First-principles data

Within ωB97M-V/C-PCM//B3LYP-D4, H2PO4⁻-mediated Al–O bond scission in the Al2O3 model cluster Al(OH)2(H2O)-OAl(OH)2(H2O) in water (1 M etchant, 3 more waters treated explicitly, bond from the metal to the incoming group forms first) (remark: this method missed its lab check; the change with temperature is unreliable; the metal has fewer neighbors than in many solids, so may react far more easily than its film; the metal may hold too few waters; ωB97M-V's barriers on metals are below measured ones; forms with a further bridge, which can be much lower, were left out) is found to have a log10 of the Eyring rate per bond in s⁻¹ (80 °C, 1 mol/L of etchant) of 6.8 and a log10 of the Eyring rate per bond in s⁻¹ (160 °C, 1 mol/L of etchant) of 7.9.

the aqueous cleavage of the Ga-Sb bond of Ga(OH)2(H2O)-SbH2 (a cluster model of GaSb) by HF (3 further explicit waters, etchant at 1 mol/L, a path on which the metal first binds the new group) was studied in ωB97M-V/C-PCM//B3LYP-D4 (remark: this method missed its lab check; the change with temperature is unreliable; the metal has fewer neighbors than in many solids, so may react far more easily than its film; the metal may hold too few waters; ωB97M-V's barriers on metals are below measured ones), where its log10 of the Eyring rate per bond in s⁻¹ (80 °C, 1 mol/L of etchant) equals -4.2.